formula	case	functional	remark	result
Si–Si bond-breaking reaction of H2F3⁻ with SiH3-SiH3, a cluster model for silicon, in water	3 additional explicit water molecules, 1 M etchant, associative pathway, not the lowest path found	LC-ωPBE-D3(BJ)/SMD//B3LYP-D4	this method missed its lab check	Gibbs energy barrier at 25 °C (largest rise from the reactants or any minimum reached first) 113.9 kJ/mol
nucleophilic cleavage by F⁻ of the Si–N bond in the Si(NH2)F2-NH2 cluster model of Si3N4 in aqueous media	3 additional explicit water molecules, 1 M etchant, associative pathway, not the lowest path found	DLPNO-CCSD(T)/CBS//B3LYP-D4 plus ωB97M-V/SMD solvation	this method missed its lab check; ωB97M-V's Si-N barriers are far below those from measured etch rates	Gibbs energy barrier at 25 °C (largest rise from the reactants or any minimum reached first) 61.5 kJ/mol
Si–Si bond rupture in aqueous medium with HF as the etching species (silicon represented by the cluster Si(SiH3)3–SiH3)	extra explicit waters: 3, etchant: 1 M, mechanism: direct (no adduct), path: alternative to the lowest found	ωB97M-V/C-PCM//B3LYP-D4	this method missed its lab check	Gibbs energy barrier at 25 °C (largest rise from the reactants or any minimum reached first) 163.1 kJ/mol
zirconium silicate model compound Si(OH)3-OZr(OH)3 undergoing Si–O cleavage by H3PO4 in aqueous medium	3 extra explicit H2O, [etchant] = 1 M, associative pathway	PBE0-D3(BJ)/SMD//B3LYP-D4	this method missed its lab check; the metal has fewer neighbors than in many solids, so may react far more easily than its film; the metal may hold too few waters; forms with a further bridge, which can be much lower, were left out	Gibbs energy barrier at 25 °C (largest rise from the reactants or any minimum reached first) 74.4 kJ/mol; log10 of the Eyring rate per bond in s⁻¹ (25 °C, 1 mol/L of etchant) -0.2
aqueous-phase reaction Si(SiH3)(SnH3)(OH)-SiH3 + HF2⁻ (Si–Si cleavage, SiGeSn cluster model)	3 extra explicit H2O, [etchant] = 1 M, associative pathway	r2SCAN-D4/SMD//B3LYP-D4	this method missed its lab check; B3LYP-D4 and ωB97M-V disagree, so the saddle may be misplaced	Gibbs energy barrier at 25 °C (largest rise from the reactants or any minimum reached first) 89.7 kJ/mol; log10 of the Eyring rate per bond in s⁻¹ (25 °C, 1 mol/L of etchant) -2.9
the aqueous cleavage of the Si-C bond of Si(OH)3-CH2SiH3 (a cluster model of SiC or SiCO) by HF	3 further explicit waters, etchant at 1 mol/L, an alternative to the lowest path found, direct path with no adduct	DLPNO-CCSD(T)/CBS//B3LYP-D4 plus ωB97M-V/SMD solvation	this method missed its lab check	Gibbs energy barrier at 25 °C (largest rise from the reactants or any minimum reached first) 179.1 kJ/mol
Y–O bond cleavage in YF2(H2O)-OY(OH)2(H2O) (a cluster model of Y2O3) by F⁻ in aqueous solution	3 additional explicit water molecules, 1 M etchant, pathway in which the metal first binds the incoming group	ωB97M-V/SMD//B3LYP-D4	this method missed its lab check; the metal has fewer neighbors than in many solids, so may react far more easily than its film; the metal may hold too few waters; ωB97M-V's barriers on metals are below measured ones; forms with a further bridge, which can be much lower, were left out	Gibbs energy barrier at 25 °C (largest rise from the reactants or any minimum reached first) 46.4 kJ/mol; log10 of the Eyring rate per bond in s⁻¹ (25 °C, 1 mol/L of etchant) 4.7
H2O2-induced Si–C bond oxidation in aqueous medium for a cluster mimicking low-k SiOC:H (Si(OSiH3)3-CH3)	reactants plus 3 explicit H2O, etchant conc. 1 M, multistep oxidative route	LC-ωPBE-D3(BJ)/SMD//B3LYP-D4	this method missed its lab check	Gibbs energy barrier at 25 °C (largest rise from the reactants or any minimum reached first) 203.4 kJ/mol; log10 of the Eyring rate per bond in s⁻¹ (25 °C, 1 mol/L of etchant) -22.8
aqueous cleavage of the Al-O bond of [Al(OH)(H2O)4-OH2]²⁺ by water	water ligand exchange in neat water with 3 additional explicit waters	DLPNO-CCSD(T)/CBS//B3LYP-D4 plus ωB97M-V/SMD solvation	this method missed its lab check; continuum solvation is poor at so high a charge; ωB97M-V's barriers on metals are below measured ones	Gibbs energy barrier at 25 °C (largest rise from the reactants or any minimum reached first) 29.1 kJ/mol; log10 of the Eyring rate per bond in s⁻¹ (25 °C, in pure water) 7.7
F⁻-assisted hydrolysis of the Si–O bond in SiF3-OSi(OH)3 (SiO2 cluster model) in aqueous solution	3 additional explicit water molecules, 1 M etchant, associative pathway, not the lowest path found	PBE0-D3(BJ)/SMD//B3LYP-D4	this method missed its lab check	Gibbs energy barrier at 25 °C (largest rise from the reactants or any minimum reached first) 68.9 kJ/mol
breaking of the In-O bond in a cluster model of In2O3, In(OH)F(H2O)-OIn(OH)2(H2O), on reaction with OH⁻ in the aqueous phase	hydrolysis in 1 M etchant with 3 extra explicit solvent waters	r2SCAN-D4/SMD//B3LYP-D4	this method missed its lab check; the metal has fewer neighbors than in many solids, so may react far more easily than its film; the metal may hold too few waters; ωB97M-V's barriers on metals are below measured ones; forms with a further bridge, which can be much lower, were left out	Gibbs energy barrier at 25 °C (largest rise from the reactants or any minimum reached first) 29.7 kJ/mol; log10 of the Eyring rate per bond in s⁻¹ (25 °C, 1 mol/L of etchant) 7.6
the aqueous cleavage of the Si-H bond of Si(SiH3)(NH2)(OH)-H (a cluster model of silicon with nitrogen) by HF	3 further explicit waters, etchant at 1 mol/L, associative path	PBE0-D3(BJ)/SMD//B3LYP-D4	this method missed its lab check; probably overstates the barrier, as another protonated group would leave first	Gibbs energy barrier at 25 °C (largest rise from the reactants or any minimum reached first, even off the path) 90.2 kJ/mol; log10 of the Eyring rate per bond in s⁻¹ (25 °C, 1 mol/L of etchant) -3.0
aqueous-phase B–O hydrolysis of the borosilicate glass model B(OH)F–OSi(OH)3 with H3O⁺ as the acid	3 extra explicit H2O, [etchant] = 1 M, associative pathway	ωB97M-V/SMD//B3LYP-D4	this method missed its lab check; probably too high, as the hydronium must stay beside the bond	Gibbs energy barrier at 25 °C (largest rise from the reactants or any minimum reached first) 58.6 kJ/mol; log10 of the Eyring rate per bond in s⁻¹ (25 °C, 1 mol/L of etchant) 2.5; log10 of the second-order Eyring rate constant per bond in L mol⁻¹ s⁻¹ (25 °C, dilute limit) 2.5
Ge–O scission by HF2⁻(aq) in the Ge(OH)3-OSi(OH)3 cluster representing the oxide of SiGe	3 extra explicit H2O, [etchant] = 1 M, associative pathway	LC-ωPBE-D3(BJ)/SMD//B3LYP-D4	this method missed its lab check	Gibbs energy barrier at 25 °C (largest rise from the reactants or any minimum reached first, even off the path) 31.5 kJ/mol; log10 of the Eyring rate per bond in s⁻¹ (25 °C, 1 mol/L of etchant) 7.3
the aqueous cleavage of the Ge-N bond of Ge(OH)3-NHGeH3 (a cluster model of germanium oxynitride) by acid hydrolysis with H3O⁺	3 further explicit waters, etchant at 1 mol/L, associative path	LC-ωPBE-D3(BJ)/SMD//B3LYP-D4	this method missed its lab check	Gibbs energy barrier at 25 °C (largest rise from the reactants or any minimum reached first) 44.3 kJ/mol; log10 of the Eyring rate per bond in s⁻¹ (25 °C, 1 mol/L of etchant) 5.0
the aqueous cleavage of the Si-Si bond of Si(SiH3)F2-SiH3 (a cluster model of silicon) by water (helped by HF)	3 further explicit waters, etchant at 1 mol/L, an alternative to the lowest path found, associative path	r2SCAN-D4/SMD//B3LYP-D4	this method missed its lab check	Gibbs energy barrier at 25 °C (largest rise from the reactants or any minimum reached first) 94.2 kJ/mol
aqueous Si(OH)3-CH2SiH3 + H3O⁺ acid hydrolysis reaction (Si–C cleavage, cluster model of SiC or SiCO)	6 extra explicit H2O, [etchant] = 1 M, direct route, no adduct	ωB97M-V/SMD//B3LYP-D4	this method missed its lab check; probably too high, as the hydronium must stay beside the bond	Gibbs energy barrier at 25 °C (largest rise from the reactants or any minimum reached first) 157.3 kJ/mol; log10 of the Eyring rate per bond in s⁻¹ (25 °C, 1 mol/L of etchant) -14.8; log10 of the second-order Eyring rate constant per bond in L mol⁻¹ s⁻¹ (25 °C, dilute limit) -14.8
Si nitride Si-N bond cleavage by OH⁻ (Si(NHSiH3)2(OH)-NHSiH3 cluster, aqueous phase)	3 extra explicit H2O, [etchant] = 1 M, associative pathway	PBE0-D3(BJ)/SMD//B3LYP-D4	this method missed its lab check; ωB97M-V's Si-N barriers are far below those from measured etch rates	Gibbs energy barrier at 25 °C (largest rise from the reactants or any minimum reached first) 65.4 kJ/mol; log10 of the Eyring rate per bond in s⁻¹ (25 °C, 1 mol/L of etchant) 1.3
the aqueous cleavage of the Si-Si bond of SiH3-SiH3 (a cluster model of silicon) by F⁻ with NH4⁺	3 further explicit waters, etchant at 1 mol/L, its parts already together, associative path	DLPNO-CCSD(T)/CBS//B3LYP-D4 plus ωB97M-V/SMD solvation	this method missed its lab check; rough, as its top isn't a saddle	Gibbs energy barrier at 25 °C (largest rise from the reactants or any minimum reached first) 100.3 kJ/mol; log10 of the Eyring rate per bond in s⁻¹ (25 °C, 1 mol/L of preassociated etchant) -4.8
cleavage of the Si-N bond in Si(NHSiH3)2(OH)-NHSiH3 (Si3N4 cluster model) by aqueous F⁻ in the presence of NH4⁺	associative route in 1 M pre-associated etchant with 3 extra explicit solvent waters	LC-ωPBE-D3(BJ)/SMD//B3LYP-D4	this method missed its lab check; a lower path may exist; ωB97M-V's Si-N barriers are far below those from measured etch rates	Gibbs energy barrier at 25 °C (largest rise from the reactants or any minimum reached first) 84.0 kJ/mol; log10 of the Eyring rate per bond in s⁻¹ (25 °C, 1 mol/L of preassociated etchant) -1.9
the aqueous cleavage of the Ge-O bond of Ge(OH)3-OSiH3 (a cluster model of SiGe's oxide) by two HF	3 further explicit waters, etchant at 1 mol/L, its parts already together, a second alternative to the lowest path found, associative path	PBE0-D3(BJ)/SMD//B3LYP-D4	this method missed its lab check	Gibbs energy barrier at 25 °C (largest rise from the reactants or any minimum reached first) 43.7 kJ/mol
acid hydrolysis of the Si–Br bond in SiH2(SiH3)–Br (a cluster model of halogen-etched silicon) by H3O⁺ in aqueous solution	3 extra explicit H2O, [etchant] = 1 M, associative pathway	ωB97M-V/C-PCM//B3LYP-D4	this method missed its lab check; rough, as its top isn't a saddle; probably too high, as the hydronium must stay beside the bond	Gibbs energy barrier at 25 °C (largest rise from the reactants or any minimum reached first) 69.2 kJ/mol; log10 of the Eyring rate per bond in s⁻¹ (25 °C, 1 mol/L of etchant) 0.7
aqueous oxidation of the Si-H bond of Si(OSiH3)3-H (a cluster model of silicon's native oxide) by peracetic acid with HF	multi-step oxidation pathway, 3 extra explicit waters, 1 mol L⁻¹ pre-associated etchant	ωB97M-V/C-PCM//B3LYP-D4	this method missed its lab check	Gibbs energy barrier at 25 °C (largest rise from the reactants or any minimum reached first) 121.9 kJ/mol; log10 of the Eyring rate per bond in s⁻¹ (25 °C, 1 mol/L of preassociated etchant) -8.6
Si–O bond cleavage in SiH2(OH)–OSiH3 (HSQ cluster model) by H3PO4 in aqueous solution	3 additional explicit water molecules, 1 M etchant, associative pathway, not the lowest path found	PBE0-D3(BJ)/SMD//B3LYP-D4	this method missed its lab check	Gibbs energy barrier at 25 °C (largest rise from the reactants or any minimum reached first) 63.3 kJ/mol
breaking of the Y-O bond in a cluster model of Y2O3, YF2(H2O)-OY(OH)2(H2O), on reaction with HF2⁻ in the aqueous phase	3 additional explicit water molecules, 1 M etchant, alternative to the lowest pathway found, incoming group binds to the metal first	r2SCAN-D4/SMD//B3LYP-D4	this method missed its lab check; the metal has fewer neighbors than in many solids, so may react far more easily than its film; the metal may hold too few waters; ωB97M-V's barriers on metals are below measured ones; forms with a further bridge, which can be much lower, were left out	Gibbs energy barrier at 25 °C (largest rise from the reactants or any minimum reached first) 39.8 kJ/mol
wet-etch step in which aqueous HF2⁻ and NH4⁺ together break the Si-O bond of the SiO2 model SiF3-OSiH3	associative mechanism, not the lowest pathway located, 3 additional explicit waters, preformed etchant complex at 1 mol/L	LC-ωPBE-D3(BJ)/SMD//B3LYP-D4	this method missed its lab check	Gibbs energy barrier at 25 °C (largest rise from the reactants or any minimum reached first) 28.6 kJ/mol
Ge–Si bond cleavage in Ge(SiH3)(OH)2-SiH3 (a cluster model of SiGe) by F⁻ in aqueous solution	6 additional explicit water molecules, 1 M etchant, associative pathway, not the lowest path found	r2SCAN-D4/SMD//B3LYP-D4	this method missed its lab check; rough, as a constrained structure stands in for a saddle; ωB97M-V's barriers for Ge and SiGe are far above those from measured etch rates	Gibbs energy barrier at 25 °C (largest rise from the reactants or any minimum reached first) 124.7 kJ/mol
aqueous oxidation of the Si-Si bond of SiH2(SiH3)-SiH3 (a cluster model of silicon) by H2O2 with H3O⁺	3 additional explicit water molecules, 1 M preassociated etchant, single-step oxidation	PBE0-D3(BJ)/SMD//B3LYP-D4	this method missed its lab check	Gibbs energy barrier at 25 °C (largest rise from the reactants or any minimum reached first) 118.0 kJ/mol; log10 of the Eyring rate per bond in s⁻¹ (25 °C, 1 mol/L of preassociated etchant) -7.9
the aqueous oxidation of the In-Sb bond of InCl2(H2O)-SbH2 (a cluster model of InSb) by Br2	3 further explicit waters, etchant at 1 mol/L, an alternative to the lowest path found, multistep oxidation	PBE0-D3(BJ)/SMD//B3LYP-D4	this method missed its lab check; rough, as a constrained structure stands in for a saddle; the vibrations don't confirm a saddle; the metal has fewer neighbors than in many solids, so may react far more easily than its film; the metal may hold too few waters; ωB97M-V's barriers on metals are below measured ones	Gibbs energy barrier at 25 °C (largest rise from the reactants or any minimum reached first) 17.9 kJ/mol
the aqueous cleavage of the Ge-Si bond of Ge(SiH3)(OH)2-SiH3 (a cluster model of SiGe) by OH⁻ with N(CH3)4⁺	3 further explicit waters, etchant at 1 mol/L, its parts already together, associative path	ωB97M-V/SMD//B3LYP-D4	this method missed its lab check; ωB97M-V's barriers for Ge and SiGe are far above those from measured etch rates	Gibbs energy barrier at 25 °C (largest rise from the reactants or any minimum reached first) 68.1 kJ/mol; log10 of the Eyring rate per bond in s⁻¹ (25 °C, 1 mol/L of preassociated etchant) 0.9
aqueous Ge(GeH3)2(OH)–H + F⁻ reaction (Ge–H scission, cluster model of germanium)	3 further explicit waters, etchant at 1 mol/L, a second alternative to the lowest path found, direct path with no adduct	ωB97M-V/C-PCM//B3LYP-D4	this method missed its lab check; ωB97M-V's barriers for Ge and SiGe are far above those from measured etch rates	Gibbs energy barrier at 25 °C (largest rise from the reactants or any minimum reached first) 142.5 kJ/mol
AcOOH-mediated oxidation of the silicon model compound SiH(SiH3)F–SiH3 at its Si–Si bond in water	reactants plus 3 explicit H2O, etchant conc. 1 M, multistep oxidative route	ωB97M-V/SMD//B3LYP-D4	this method missed its lab check	Gibbs energy barrier at 25 °C (largest rise from the reactants or any minimum reached first) 76.3 kJ/mol; log10 of the Eyring rate per bond in s⁻¹ (25 °C, 1 mol/L of etchant) -0.6; log10 of the second-order Eyring rate constant per bond in L mol⁻¹ s⁻¹ (25 °C, dilute limit) -0.6